compound	space group	case	method	remark	result	observed
beryllium telluride	F-43m	cleavage along the (100) plane, split across an interplanar gap of 1.42 Å, exposing beryllium on one face and tellurium on the opposite face	r²SCAN	on a k-mesh that may miss the band edges	calculated band gap (at a rigid opening of 1.05 Å) 0.16 eV; calculated band gap (at a rigid opening of 1.4 Å) 0.00 eV; calculated band gap (at a rigid opening of 1.9 Å) 0.00 eV; calculated band gap (at a rigid opening of 2.6 Å) 0.00 eV; calculated band gap (at a rigid opening of 3.6 Å) 0.00 eV	-
silicon carbide	P6_3mc	cleavage along the (10-10) plane, 6H polytype, a cut that shares one atomic plane's atoms between the two sides, with Si and C outermost on both sides	r²SCAN	this cut was chosen for its relaxed work, and a flat one may break fewer bonds; on a k-mesh that may miss the band edges	calculated band gap (at a rigid opening of 0.15 Å) 2.36 eV; calculated band gap (at a rigid opening of 0.3 Å) 2.26 eV; calculated band gap (at a rigid opening of 0.45 Å) 2.07 eV; calculated band gap (at a rigid opening of 0.54 Å) 1.90 eV; calculated band gap (at a rigid opening of 0.6 Å) 1.77 eV; calculated band gap (at a rigid opening of 0.8 Å) 1.34 eV	-
lead sulphide	Fm-3m	cleavage along the (111) plane, split across an interplanar gap of 1.73 Å, exposing lead on one face and sulfur on the opposite face	r²SCAN	on a k-mesh that may miss the band edges	calculated band gap (at a rigid opening of 1.05 Å) 0.31 eV; calculated band gap (at a rigid opening of 1.4 Å) 0.00 eV; calculated band gap (at a rigid opening of 1.9 Å) 0.00 eV; calculated band gap (at a rigid opening of 2.6 Å) 0.00 eV; calculated band gap (at a rigid opening of 3.6 Å) 0.00 eV	-
aluminum nitride	F-43m	shear plane (111), shear direction [11-2], remaining stresses zero	r²SCAN	on a k-mesh that may miss the band edges	calculated band gap (at 17.5% shear strain) 3.31 eV; calculated band gap (at 21% shear strain) 3.28 eV; calculated band gap (at 24.5% shear strain) 3.28 eV; calculated band gap (at 28% shear strain) 3.31 eV; calculated band gap (at 31.5% shear strain) 3.34 eV; calculated band gap (at 35% shear strain) 3.38 eV	-
gallium(III) nitride	P6_3mc	(10-10) cleavage through a layer of interstitial H, B4 structure, planar density of hydrogen atoms 6.04/nm², equivalent to 1 in each primitive cell of the plane, zero net cell charge, atomic layers 1.84 Å apart at the cleavage plane, each half ending in Ga and N	r²SCAN	on a k-mesh that may miss the band edges	calculated band gap (at a rigid opening of 0.25 Å) 0.00 eV; calculated band gap (at a rigid opening of 0.45 Å) 0.00 eV; calculated band gap (at a rigid opening of 0.65 Å) 0.00 eV; calculated band gap (at a rigid opening of 0.9 Å) 0.00 eV; calculated band gap (at a rigid opening of 1.4 Å) 0.00 eV; calculated band gap (at a rigid opening of 2.2 Å) 0.00 eV	-
cadmium telluride	F-43m	uniaxial strain εzz, z ⊥ (110), εxx = εyy = εxy = 0	r²SCAN	past the first instability in r2SCAN; on a coarse k-mesh that may miss the band edges	band gap (at r2SCAN's highest stress) 0.71 eV	-
titanium trialuminide	I4/mmm	freestanding [110]-oriented nanowire, 0.47 nm in diameter,, D022, Al4Ti2 per repeat unit, i.e. 6 atoms	PBEsol on rescaled r²SCAN geometries	partly reconstructed from the ideal cut; another spin state competes	calculated band gap 0.09 eV	undoped Al3Ti (phase not stated): band gap = 0 eV (metallic, no gap)
InP	F-43m	ordered alloy with Bi on 1 of 8 P sites, neutral In8P7Bi cell of symmetry F-43m, in shear on (111) along [11-2], other stresses relaxed	r²SCAN	on a k-mesh that may miss the band edges	calculated band gap (from the highest filled to the lowest empty level, so zero if the guest adds carriers, at 0% shear strain) 0.21 eV; calculated band gap (from the highest filled to the lowest empty level, so zero if the guest adds carriers, at 1.4% shear strain) 0.17 eV; calculated band gap (from the highest filled to the lowest empty level, so zero if the guest adds carriers, at 3.5% shear strain) 0.12 eV; calculated band gap (from the highest filled to the lowest empty level, so zero if the guest adds carriers, at 7% shear strain) 0.07 eV; calculated band gap (from the highest filled to the lowest empty level, so zero if the guest adds carriers, at 10.5% shear strain) 0.13 eV; calculated band gap (from the highest filled to the lowest empty level, so zero if the guest adds carriers, at 14% shear strain) 0.20 eV	-